Crystal, Space group, System, Theory, Remark, Result, expt.
rhombohedral InGa7P8, R3m, -, HSE06, -, calculated widest gap near the Fermi level 1.977 eV; calculated gap between filled and empty levels 1.977 eV, -
cubic Rh7Ni, Fm-3m, "point defect Cu_Ni, 1/4 substitution", r2SCAN, -, density of states within about 0.4 eV of the Fermi level 1.185 states/eV per atom; spin polarisation near the Fermi level -9.43 %; net spin moment of the cell 11.48 μB; largest spin moment on one atom 1.167 μB, -
Ta2GaC MAX phase, -, "point defect La_Ta, 1/16 substitution", r2SCAN, doubtful, substitution energy 2.5 eV, -
MoAs2, C2/m, "Ca substituting for Mo, 1 in 12", PBEsol, -, substitution energy 0.7 eV, -
tetragonal rutile tin(IV) oxide, -, "point defect Na_Sn, doped with 25% sodium", PBEsol, -, calculated widest gap near the Fermi level 1.149 eV; calculated gap between filled and empty levels 0.000 eV, "undoped SnO2 (rutile, P42/mnm): band gap = 3.7 eV (0 K)"
monoclinic Hf2Mo3Si4(010) surface, P21/c, d_slab = 10.0 Å, r2SCAN+SOC, -, density of states within about 0.2 eV of the Fermi level 0.486 states/eV per atom, -
orthorhombic ZrPdSi, Pnma, -, PBEsol+DMFT, -, largest lasting moment of a d shell in the paramagnet 0.020 μB; largest instantaneous moment of a d shell 0.796 μB, -
trigonal Fe4Co, P-3m1, -, HSE06, -, calculated band gap 0.0 eV, -